Calculated properties

Task: estimate the DFT-r2SCAN result for interstitial Ge in TaNi6Al [P63/mmc].
Answer: effective volume of one added germanium atom 22.9 Å³ and change in the cell's net magnetic moment due to a single germanium interstitial 0.00 μB